{"compound": "Al2GaP3", "space_group": "Cc, no. 9", "system": "[100] axis strained uniaxially by -2%", "method": "DFT (r2SCAN)", "V/N [Å³ per atom]": 20}
{"compound": "Pb3S4Sn", "space_group": "Cmmm, no. 65", "system": "6 GPa", "method": "DFT-LDA", "V/N [Å³ per atom]": 22}
{"compound": "IrNiPd4", "space_group": "Amm2, no. 38", "system": "biaxial ε∥ = -1.5%, (001) plane", "method": "DFT (PBEsol)", "V/N [Å³ per atom]": 14}
{"compound": "Hg2Se4Si", "space_group": "I-42m, no. 121", "method": "MACE-MPA-0 (machine-learned potential)", "V/N [Å³ per atom]": 29}
{"compound": "CHf2Mn2Si2", "space_group": "I4/mmm, no. 139", "method": "PET-OMat-S (machine-learned potential)", "V/N [Å³ per atom]": 14}
{"compound": "AlBSb2", "space_group": "R3m, no. 160", "system": "biaxial ε∥ = +0.75%, (10-10) plane", "method": "DFT (PBEsol)", "V/N [Å³ per atom]": 24}
{"compound": "In4Rh3", "space_group": "R-3m, no. 166", "method": "PET-OMat-S (machine-learned potential)", "V/N [Å³ per atom]": 19}
{"compound": "In3Ta2", "space_group": "P4/m, no. 83", "method": "DFT (PBEsol)", "V/N [Å³ per atom]": 20}
{"compound": "Ag5F2O4P", "space_group": "Amm2, no. 38", "system": "[100] axis strained uniaxially by -3%", "method": "SOGGA", "V/N [Å³ per atom]": 13}
{"compound": "Ni3Rh4", "space_group": "Cm, no. 8", "system": "2.5 GPa", "method": "DFT (PBEsol)", "V/N [Å³ per atom]": 12}
{"compound": "C4H12F4O2Te2Ge2", "space_group": "P-1, no. 2", "system": "4.5 GPa", "method": "r2SCAN+rVV10", "V/N [Å³ per atom]": 10}
{"compound": "ClGeH3", "space_group": "Cmc21, no. 36", "system": "biaxial ε∥ = +2%, (001) plane", "method": "rVV10", "V/N [Å³ per atom]": 16}